aqueous cleavage of the Si-O bond of Si(OSiH3)2F-OSiH3 (a cluster model of SiO2) by water (helped by NH4⁺), 3 extra explicit H2O, [etchant] = 1 M, associative pathway by r2SCAN-D4/SMD//B3LYP-D4 (remark: this method missed its lab check) → free energy of activation ΔG_act (25 °C, max. rise from reactants or any prior minimum) 60.9 kJ mol⁻¹, log10 of the Eyring rate constant per bond (s⁻¹) at 25 °C and 1 M etchant 2.1
aqueous cleavage of the Si-O bond of Si(OH)3-OB(OH)3⁻ (a cluster model of borosilicate glass) by water, pure water, 3 explicit water molecules added, via the associative pathway by PBE0-D3(BJ)/SMD//B3LYP-D4 (remark: this method missed its lab check) → free energy of activation ΔG_act (25 °C, max. rise from reactants or any prior minimum) 102.2 kJ mol⁻¹, log10 of the Eyring rate constant per bond (s⁻¹) in pure water at 25 °C -5.1
Si–N bond cleavage in Si(CH3)2(NH2)-NHSiH3 (a cluster model of SiCN) by HF in aqueous solution, 3 extra explicit H2O, [etchant] = 1 M, associative pathway by PBE0-D3(BJ)/SMD//B3LYP-D4 (remark: this method missed its lab check; probably overstates the barrier, as another protonated group would leave first; ωB97M-V's Si-N barriers are far below those from measured etch rates) → free energy of activation ΔG_act (25 °C, max. rise from reactants or any prior minimum) 50.8 kJ mol⁻¹, log10 of the Eyring rate constant per bond (s⁻¹) at 25 °C and 1 M etchant 3.9
the aqueous cleavage of the Si-H bond of SiHF2-H by HF, 3 further explicit waters, etchant at 1 mol/L, associative path by r2SCAN-D4/SMD//B3LYP-D4 (remark: this method missed its lab check) → free energy of activation ΔG_act (25 °C, max. rise from reactants or any prior minimum) 35.5 kJ mol⁻¹, log10 of the Eyring rate constant per bond (s⁻¹) at 25 °C and 1 M etchant 6.6